Q: What does LAK on r2SCAN geometries give for an In atom (bonded to 6 O; 3.86 Å from the defect) at an O vacancy holding one H (charge +1; as H on metal; the missing O was bonded to 1 In and 2 Ga; nearest metals Ga at 1.9 Å, Ga at 2.5 Å, In at 2.6 Å, In at 2.9 Å and Ga at 3.6 Å) in amorphous In-Ga oxide (In:Ga = 2:1) (remark: such values missed their lab check, which had only other elements; a learned potential made the glass; the sign means little, as η is near 1)?
A: The ¹¹⁵In NQCC (C_Q) is 169 MHz.

Q: What does LAK on r2SCAN geometries give for an In atom (bonded to 5 O; to 6 O without the defect; 3.57 Å from the defect) at an O vacancy holding one H (charge -1; as H on metal; the missing O was bonded to 2 In and 1 Ga; nearest metals In at 1.9 Å, Ga at 1.9 Å, In at 2.4 Å, Zn at 2.6 Å and Zn at 3.3 Å) in amorphous indium gallium zinc oxide with an atomic ratio of In:Ga:Zn = 2:1:3 (remark: such values missed their lab check, which had only other elements; a learned potential made the glass; it may ionize in a larger cell; metals trap two of the electrons, and in HSE06 such forms are almost never as stable as charge +1)?
A: The ¹¹⁵In NQCC (C_Q) is 163 MHz.

Task: estimate the LAK on r2SCAN geometries result for an In atom (neighbours O at 2.06, 2.16, 2.23 and 2.27 Å; H at 1.87 Å; nearest metal In at 3.13 Å; 1.87 Å from the defect) at an O vacancy with one H 2.3 Å away (charge -1; as H on metal; the missing O was bonded to 3 In; the metals nearest to the vacant site are In at 1.3 Å, In at 2.0 Å, In at 2.5 Å, In at 3.7 Å and In at 3.8 Å) in indium gallium oxide (amorphous, 3 In per 1 Ga) (remark: such values missed their lab check, which had only other elements; a learned potential made the glass; the structure isn't a minimum in HSE06; it may ionize in a larger cell; metals trap two of the electrons, and in HSE06 such forms are almost never as stable as charge +1; the sign means little, as η is near 1).
Answer: ¹¹⁵In NQCC (C_Q) 278 MHz and quadrupolar asymmetry parameter η$_{Q}$ 0.92

Q: What does LAK on r2SCAN geometries give for an In atom (neighbours O at 2.11, 2.12, 2.18, 2.19 and 2.45 Å; H at 1.85 Å; nearest metal Zn at 3.18 Å; 1.85 Å from the defect) at an O vacancy holding one H (charge -1; as H on metal; the missing O was bonded to 3 In and 1 Zn; nearest metals In at 2.0 Å, Zn at 2.2 Å, In at 2.3 Å, In at 2.3 Å and Ga at 3.0 Å) in amorphous In-Ga-Zn oxide (In:Ga:Zn = 3:1:1) (remark: such values missed their lab check, which had only other elements; a learned potential made the glass; it may ionize in a larger cell; metals trap two of the electrons, and in HSE06 such forms are almost never as stable as charge +1; includes a lasting rearrangement of the glass)?
A: The ¹¹⁵In NQCC (C_Q) is 215 MHz and the quadrupolar asymmetry parameter η$_{Q}$ is 0.82.

Q: What does LAK on r2SCAN geometries give for an In atom (bonded to 5 O; 3.15 Å from the defect) at interstitial H (charge -1; as a hydroxyl; nearest metals Ga at 2.6 Å, In at 2.6 Å, In at 2.6 Å, Ga at 3.1 Å and In at 3.2 Å) in indium gallium oxide (amorphous, 1 In per 1 Ga) (remark: such values missed their lab check, which had only other elements; a learned potential made the glass; it may ionize in a larger cell; metals trap two of the electrons, and in HSE06 such forms are almost never as stable as charge +1; includes a lasting rearrangement of the glass)?
A: The ¹¹⁵In NQCC (C_Q) is 221 MHz.

Q: What does HSE06 on r2SCAN geometries give for an In atom (bonded to 5 O; to 6 O without the defect; 2.34 Å from the defect) at an O vacancy (charge 0; the missing O was bonded to 2 In and 1 Ga; nearest metals Ga at 1.5 Å, In at 1.8 Å, In at 2.3 Å, Ga at 3.4 Å and Ga at 3.4 Å) in indium gallium oxide (amorphous, 1 In per 2 Ga) (remark: such values missed their lab check, which had only other elements; a learned potential made the glass)?
A: The ¹¹⁵In NQCC (C_Q) is 364 MHz.

Q: What does LAK on r2SCAN geometries give for an In atom (bonded to 5 O; 3.94 Å from the defect) at an O vacancy holding two H (charge +2; as one H on metal and a hydroxyl; the missing O was bonded to 1 In and 2 Ga; nearest metals Ga at 1.9 Å, In at 2.1 Å, Ga at 2.5 Å, In at 3.1 Å and Ga at 3.5 Å) in amorphous In-Ga-Zn oxide (In:Ga:Zn = 2:3:1) (remark: such values missed their lab check, which had only other elements; a learned potential made the glass)?
A: The ¹¹⁵In NQCC (C_Q) is 216 MHz.

Q: What does DFT-r2SCAN give for an In atom (bonded to 6 O; 3.79 Å from the defect) at an O vacancy holding one H (charge -1; as H on metal; the missing O was bonded to 2 In and 1 Ga; nearest metals In at 1.6 Å, In at 2.1 Å, Ga at 2.4 Å, Zn at 3.6 Å and In at 3.9 Å) in amorphous indium gallium zinc oxide with an atomic ratio of In:Ga:Zn = 10:1:1 (remark: such values missed their lab check, which had only other elements; a learned potential made the glass; it may ionize in a larger cell; metals trap two of the electrons, and in HSE06 such forms are almost never as stable as charge +1)?
A: The ¹¹⁵In NQCC (C_Q) is -114 MHz and the quadrupolar asymmetry parameter η$_{Q}$ is 0.60.

Q: What does LAK on r2SCAN geometries give for an In atom (bonded to 5 O; 2.48 Å from the defect) at interstitial H (charge -1; as a hydroxyl; nearest metals In at 2.5 Å, Zn at 2.7 Å, Zn at 2.7 Å, In at 3.6 Å and Ga at 3.6 Å) in a-InGaZnO$_{4}$ at a low density of 4.75 g/cm³ (remark: such values missed their lab check, which had only other elements; a learned potential made the glass; metals trap two of the electrons, and in HSE06 such forms are almost never as stable as charge +1)?
A: The ¹¹⁵In NQCC (C_Q) is 162 MHz.

Q: What does LAK on r2SCAN geometries give for an In atom (bonded to 5 O; 2.60 Å from the defect) at an O vacancy holding two H (charge 0; as two H on metals; the missing O was bonded to 1 In, 1 Ga and 2 Zn; nearest metals Ga at 1.6 Å, Zn at 1.9 Å, In at 2.5 Å, Zn at 2.7 Å and Zn at 3.4 Å) in amorphous In-Ga-Zn oxide (In:Ga:Zn = 4:2:3) (remark: such values missed their lab check, which had only other elements; a learned potential made the glass)?
A: The ¹¹⁵In NQCC (C_Q) is 156 MHz.

Q: What does DFT-r2SCAN give for an In atom (bonded to 5 O; 2.57 Å from the defect) at an O vacancy (charge +2; the missing O was bonded to 3 In and 1 Zn; nearest metals Zn at 2.1 Å, In at 2.4 Å, In at 2.5 Å, In at 2.6 Å and In at 3.1 Å) in indium zinc oxide (amorphous, 5 In per 1 Zn) (remark: such values missed their lab check, which had only other elements; a learned potential made the glass; the sign means little, as η is near 1)?
A: The ¹¹⁵In NQCC (C_Q) is 167 MHz and the quadrupolar asymmetry parameter η$_{Q}$ is 0.95.

Task: estimate the DFT-r2SCAN result for an In atom (with a share of the trapped electrons; neighbours O at 2.09, 2.19, 2.23 and 2.26 Å; nearest metal Zn at 2.94 Å; 1.9 Å from the defect) at an O vacancy (charge 0; the missing O was bonded to 1 In and 2 Zn; nearest metals Zn at 1.6 Å, Zn at 1.6 Å, In at 1.9 Å, Zn at 3.3 Å and Zn at 3.4 Å) in indium zinc oxide (amorphous, 1 In per 2 Zn) (remark: such values missed their lab check, which had only other elements; a learned potential made the glass).
Answer: ¹¹⁵In NQCC (C_Q) 323 MHz and quadrupolar asymmetry parameter η$_{Q}$ 0.20

Q: What does DFT-r2SCAN give for an In atom (bonded to 5 O; 2.85 Å from the defect) at interstitial H (charge +1; as a hydroxyl; nearest metals In at 2.5 Å, Zn at 2.5 Å, Zn at 2.8 Å, In at 2.9 Å and In at 3.0 Å) in amorphous indium gallium zinc oxide with an atomic ratio of In:Ga:Zn = 3:2:1 (remark: such values missed their lab check, which had only other elements; a learned potential made the glass)?
A: The ¹¹⁵In NQCC (C_Q) is -325 MHz and the quadrupolar asymmetry parameter η$_{Q}$ is 0.61.

Task: estimate the LAK on r2SCAN geometries result for an In atom (bonded to 6 O; 3.59 Å from the defect) at interstitial H (charge -1; as H on metal; nearest metals In at 1.8 Å, In at 2.1 Å, Zn at 3.0 Å, In at 3.1 Å and In at 3.4 Å) in amorphous indium gallium zinc oxide with an atomic ratio of In:Ga:Zn = 4:1:1 (remark: such values missed their lab check, which had only other elements; a learned potential made the glass; usually not the lowest form at this charge).
Answer: ¹¹⁵In NQCC (C_Q) -198 MHz

Q: What does LAK on r2SCAN geometries give for an In atom (bonded to 6 O at 2.13 to 2.29 Å) in amorphous indium gallium zinc oxide with an atomic ratio of In:Ga:Zn = 1:1:2 (defect-free, quenched sample 8) (remark: such values missed their lab check, which had only other elements; a learned potential made the glass)?
A: The ¹¹⁵In NQCC (C_Q) is 137 MHz.

Q: What does LAK on r2SCAN geometries give for an In atom (bonded to 5 O; 3.39 Å from the defect) at an O vacancy holding one H (charge -1; as H on metal; the missing O was bonded to 3 In; nearest metals In at 1.7 Å, In at 1.9 Å, In at 2.2 Å, In at 3.3 Å and In at 3.7 Å) in amorphous In2O3 (remark: such values missed their lab check, which had only other elements; a learned potential made the glass; the structure isn't a minimum in HSE06; it may ionize in a larger cell; metals trap two of the electrons, and in HSE06 such forms are almost never as stable as charge +1; the sign means little, as η is near 1)?
A: The ¹¹⁵In NQCC (C_Q) is -78 MHz.

Task: estimate the HSE06 on r2SCAN geometries result for an In atom (bonded to 6 O; 2.43 Å from the defect) at interstitial H (charge -1; as a hydroxyl; nearest metals In at 2.4 Å, In at 2.6 Å, Zn at 2.7 Å, Zn at 2.7 Å and In at 2.8 Å) in indium zinc oxide (amorphous, 2 In per 1 Zn) (remark: such values missed their lab check, which had only other elements; a learned potential made the glass; it may ionize in a larger cell; metals trap two of the electrons, and in HSE06 such forms are almost never as stable as charge +1).
Answer: ¹¹⁵In NQCC (C_Q) 115 MHz

Q: What does LAK on r2SCAN geometries give for an In atom (bonded to 5 O; 3.03 Å from the defect) at interstitial H (charge -1; as a hydroxyl; nearest metals Zn at 2.5 Å, Zn at 2.7 Å, In at 2.8 Å, In at 2.8 Å and In at 3.0 Å) in amorphous In-Zn oxide (In:Zn = 1:1) (remark: such values missed their lab check, which had only other elements; a learned potential made the glass; it may ionize in a larger cell; metals trap two of the electrons, and in HSE06 such forms are almost never as stable as charge +1; the sign means little, as η is near 1)?
A: The ¹¹⁵In NQCC (C_Q) is -162 MHz.